Computed values

ScMg2In3 (space group Cmmm, #65) by DFT-r2SCAN -> volume 22.1 Å³/atom
CaPdIn2 (space group Cmcm, #63) by DFT-r2SCAN -> total magnetic moment per atom 0.00 μ_B/atom